Q: What does r²SCAN+D3(BJ)-ATM give for a substitutional Bi impurity at the Se site (Bi_{Se}) (site 1 of 2) in a sheet of Zr3S2Se4 (1 in 12) (remark: doubtful)?
A: The work function Φ is 5.45 eV.

Q: What does HSE06 give for a substitutional Hg impurity at the Cu site (Hg_{Cu}) in MgCu2GeTe4 (I-42m, #121) (1 in 10)?
A: The calculated width of the largest electronic gap close to EF is 0.736 eV and the calculated occupied-unoccupied gap is 0.000 eV.

Task: estimate the MS-B86bl result for a neutral vacant Ga site (Va_{Ga}) in Sc2Ga2Al (P4/mbm, #127) (30-atom cell, from the pure elements) (remark: doubtful: it includes the strain energy of another functional's geometry).
Answer: energy of formation 1.69 eV

Q: What does r²SCAN+D3(BJ) give for N substituting for O (site 3 of 4) in MgZnO2 (Cmmm) (1 in 12) (remark: doubtful: the moment doesn't fit the electron count, so bands are partly filled on this k-mesh)?
A: The net spin magnetization integrated over the cell is 0.875 Bohr magnetons and the largest atomic spin magnetic moment is 0.371 Bohr magnetons.

Q: What does PET-OMat-S (machine-learned potential) give for MgMnCu2S4 (I-42m, #121)?
A: The Hill-averaged shear modulus GH is 13.98 GPa, the Hill-averaged Young's modulus is 39.22 GPa, the elastic modulus C11 is 77.03 GPa, the elastic modulus C12 is 65.73 GPa, the elastic modulus C13 is 60.56 GPa and the elastic modulus C33 is 77.03 GPa.

Task: estimate the PBEsol result for TaV4S8 (C2/m, #12) (remark: doubtful: it relaxed to a cell whose proportions differ from the given one's by over 8%).
Answer: calculated Eg 0.00 eV

Task: estimate the PBEsol+DMFT result for a thin (100)-oriented layer of SmCoGe (about 11 Å thick, with Sn for the outermost Ge) (remark: 4f levels left out).
Answer: calculated Eg 0.00 eV

Task: estimate the HSE06 result for Rb2Po3 (Cc, #9).
Answer: calculated width of the largest electronic gap close to EF 0.682 eV and calculated occupied-unoccupied gap 0.682 eV

Q: What does SevenNet-0 (machine-learned potential) give for a neutral vacant Te site (Va_{Te}) (site 1 of 4) in ordered Hf0.5Ti0.5Te2 (P-3m1, #164) (36-atom cell, from the pure elements) (remark: doubtful: it includes the strain energy of another functional's geometry)?
A: The energy of formation is 1.46 eV.

Task: estimate the HSE06 result for a neutral As-on-P antisite defect (As_{P}) (next to 1 As and 4 Mo) in ordered MoP1.5As0.5 (Cm, #8) (36-atom cell).
Answer: mean density of states in a window of roughly ±0.4 eV centred on EF 0.125 states/eV per atom

Q: What does SOGGA give for a substitutional vanadium impurity at the Y site in CaY2O4 (Cmcm, #63) (1 in 8)?
A: The calculated occupied-unoccupied gap is 0.193 eV.

Q: What does HSE06 give for MgSnPAs(010) surface (Cc, #9) (8.5 Å film)?
A: The ionization energy is 5.80 eV.

Q: What does rev-vdW-DF2 give for a neutral S vacancy in ZrSHCl (R3m) (28-atom cell, from the pure elements)?
A: The energy of formation is 3.47 eV.

Q: What does PBEsol give for PdPt19Al12 (Cm, #8)?
A: The mean density of states in a window of roughly ±0.4 eV centred on EF is 0.292 states/eV per atom.

Q: What does PBEsol give for a substitutional Bi impurity at the Te site (Bi_{Te}) (next to 3 Pb and 3 Sn) in Pb3Sn2HgTe6 (P-1, #2) (1 in 18)?
A: The energy of substitution is 1.05 eV.

Task: estimate the r2SCAN result for Y3Pd2In3 (P31m, #157).
Answer: mean density of states in a window of roughly ±0.4 eV centred on EF 0.551 states/eV per atom